Calculated properties

According to PBEsol on r2SCAN+rVV10 geometries, a free-standing (011) film of 8 cation layers cut from non-polar orthorhombic (Pbcn) ZrO2 (indexed on a 5.0 × 5.6 × 5.2 Å cell, bare) (remark: not checked against measurements; the Pbcn crystal isn't quite a minimum; the film left that phase as it relaxed, and what it became depends on the search) has a surface excess energy per unit area relative to the parent crystal, averaged over both sides of 1.406 J/m², a relative energy with the bulk monoclinic (P21/c) phase set to zero of 581.1 meV per cation and an absolute value of the vacuum-level discontinuity across the film of 0.01 eV. According to r2SCAN+rVV10, a c-HfO2 (111) slab in vacuum (Fm-3m, 5 cation layers) (double-sided H2O adsorption, 4 per side per 44 Å² cell) (remark: not checked against measurements; the film left that phase as it relaxed, and what it became depends on the search) has a surface excess energy per unit area relative to the parent crystal and gaseous H2O at 0 K, averaged over both sides of -0.507 J/m² and an excess energy over the bulk monoclinic (P21/c) polymorph and free H2O molecules at 0 K of 64.0 meV per cation. According to r2SCAN on r2SCAN+rVV10 geometries, a free-standing (110) slab of tetragonal (P42/nmc) Hf0.5Zr0.5O2 with 3 cation layers (indexed with a = 3.6 Å, b = 3.6 Å, c = 5.2 Å, alternating Hf/Zr layers, no adsorbates) (remark: not checked against measurements; the film left that phase as it relaxed, and what it became depends on the search) has a surface excess energy per unit area relative to the parent crystal, averaged over both sides of 1.368 J/m², a relative energy with the bulk monoclinic (P21/c) phase set to zero of 860.7 meV per cation and an absolute value of the vacuum-level discontinuity across the film of 0.01 eV.